MnCoC in P21/c by r2SCAN meta-GGA => formation energy per atom 0.09 eV/atom
I8 Mn2 Pb1 in C2/m, No. 12 by r2SCAN+U+rVV10 => formation energy per atom -0.54 eV/atom
LaCmZr2O7 in Imma, No. 74 by r2SCAN meta-GGA => formation energy per atom -3.73 eV/atom
F6 Ge1 H10 N4 in P21/c, No. 14 by r2SCAN+rVV10 => formation energy per atom -1.18 eV/atom